Simulation summary

Hf$_{0.5}$Zr$_{0.5}$O$_{2}$ with the monoclinic P21/c structure, Ca acceptors on 6.25% of the cation sublattice, O-site vacancies (3.12%) providing charge compensation, coherent with the (001) plane of the polar phase at +2% biaxial strain, in its own most stable orientation, one SQS supercell (Hf$_{15}$Zr$_{15}$Ca$_{2}$O$_{62}$); r²SCAN+rVV10; unit-cell volume per cation site: 35.05 Å^3; average biaxial film stress σ$_{f}$ (compressive negative): -0.5 GPa
layered hexagonal Al$_{0.67}$Sc$_{0.33}$N alloyed with Zn and Ti (4.17% and 4.17% of the cation sublattice, respectively), flat layers imposed, unstressed, disorder represented by a single Al$_{28}$Sc$_{16}$Ti$_{2}$Zn$_{2}$N$_{48}$ quasirandom cell; r²SCAN+rVV10; unit-cell volume per cation site: 22.06 Å^3; axial ratio: 1.250
polar orthorhombic (Pca21) Hf0.5Zr0.5O2 with S on 3.12% of the anion sites, stress-free, one quasi-random Hf16Zr16O62S2 cell, uniform polarization reversal with oxygen crossing the cation planes, through Pbcm; r²SCAN+rVV10; transition-state volume per cation: 33.46 Å^3; calculated bandgap (at the transition state): 3.12 eV
polar orthorhombic (space group No. 29) HfO$_{2}$ co-substituted with Al (6.25% of cation sites) and Sc (6.25% of cation sites) plus compensating O-site vacancies (3.12% of O sites), no applied stress, one quasirandom Hf$_{28}$Al$_{2}$Sc$_{2}$O$_{62}$ supercell, single-domain homogeneous reversal by way of the T phase (P4_2/nmc); r²SCAN+rVV10 (remark: the tetragonal structure is distorted); transition-state volume per cation: 32.67 Å^3; calculated bandgap (at the transition state): 4.53 eV
tetragonal polymorph of HfO$_{2}$ (P42/nmc) with titanium replacing 6.25% of the host cations, coherent with the (111) plane of the polar phase at -1% biaxial strain, in its own most stable orientation, one SQS supercell (Hf$_{30}$Ti$_{2}$O$_{64}$); r²SCAN+rVV10 (remark: the tetragonal cell is distorted, and is tetragonal only on average); unit-cell volume per cation site: 33.08 Å^3; average biaxial film stress σ$_{f}$ (compressive negative): -0.1 GPa
polar Pca2₁ phase of ZrO$_{2}$ with 3.12 cat.% Ti, fully relaxed at zero stress, one Zr$_{31}$TiO$_{64}$ special quasirandom structure, uniform switching path that exchanges the polar and spacer layers; r²SCAN+rVV10 (remark: the band's highest image may be no saddle; another path to the same state is lower); transition-state volume per cation: 36.62 Å^3; calculated bandgap (at the transition state): 3.98 eV
polar orthorhombic (space group No. 29) Hf$_{0.5}$Zr$_{0.5}$O$_{2}$ co-substituted with La (6.25% of cation sites) and Ge (3.12% of cation sites) plus compensating O-site vacancies (1.56% of O sites), no applied stress, one quasirandom Zr$_{15}$Hf$_{14}$La$_{2}$GeO$_{63}$ supercell, single-domain homogeneous reversal by way of the T phase (P4_2/nmc); r²SCAN+rVV10 (remark: includes an atom's hop to another site); transition-state volume per cation: 34.24 Å^3; calculated bandgap (at the transition state): 4.10 eV
polar orthorhombic HfO$_{2}$ (space group 29) with cation-site Sc at 6.25% and compensating O vacancies on 1.56% of the O sublattice, coherent with the (001) plane of the polar phase at -3% biaxial strain, in its own most stable orientation, one SQS supercell (Hf$_{30}$Sc$_{2}$O$_{63}$); r²SCAN+rVV10; unit-cell volume per cation site: 32.59 Å^3; average biaxial film stress σ$_{f}$ (compressive negative): -5.6 GPa
boron-doped wurtzite AlN, 16.7% of cation sites, column-ordered along the c direction, Al$_{40}$B$_{8}$N$_{48}$ cell at zero stress, uniform ferroelectric switching through the h-BN-like structure; r²SCAN+rVV10; transition-state volume per cation: 18.35 Å^3; axial ratio c/a at the transition state: 1.366; calculated bandgap (at the transition state): 2.90 eV
HfO$_{2}$ in the polar orthorhombic Pca2_1 structure with Sc replacing 6.25% of the cations and O vacancies on 1.56% (compensating) and 1.56% (uncompensated) of the O sites, no applied stress, one quasirandom Hf$_{30}$Sc$_{2}$O$_{62}$ supercell, lowest-energy route found for polarity inversion of 32 f.u., path unconstrained; r²SCAN+rVV10; transition-state volume per cation: 32.74 Å^3; calculated bandgap (at the transition state): 1.78 eV
yttrium-doped wurtzite Al$_{0.67}$Sc$_{0.33}$N (8.33% of cation sites), Al$_{28}$Sc$_{16}$Y$_{4}$N$_{48}$ SQS (one configuration), (0001) film strained biaxially by 0%, homogeneous +P to -P or reverse switching through the layered hexagonal structure; r²SCAN+rVV10; transition-state volume per cation: 21.89 Å^3; axial ratio c/a at the transition state: 1.373; calculated bandgap (at the transition state): 1.46 eV
zinc blende AlN co-doped with 4.17% Li and 4.17% V on the cation sites, unstressed, disorder represented by a single Al$_{44}$Li$_{2}$V$_{2}$N$_{48}$ quasirandom cell; r²SCAN+rVV10; unit-cell volume per cation site: 20.96 Å^3